{"compound": "BN", "space_group": "P63/mmc", "system": "cleavage on the (0001) plane, layered hexagonal structure, cut between atomic planes 3.26 Å apart, with B and N outermost on both sides", "method": "r²SCAN+rVV10", "longitudinal modulus along the plane normal [GPa]": 37}
{"compound": "silicon (Si)", "space_group": "Fd3̄m, No. 227", "system": "cleavage fracture on (211) planes, each fracture surface keeps part of the same atomic plane", "method": "DFT-r2SCAN", "longitudinal modulus along the plane normal [GPa]": 198}